Simulation summary

Calculations on La<sub>2</sub>TiGeO<sub>7</sub> (Cmc2<sub>1</sub>) (+3% [001]/[100] shear strain) with DFT (PBEsol) (remark: doubtful) yield a directionally averaged hole effective mass (harmonic mean) of 2.948 m_e.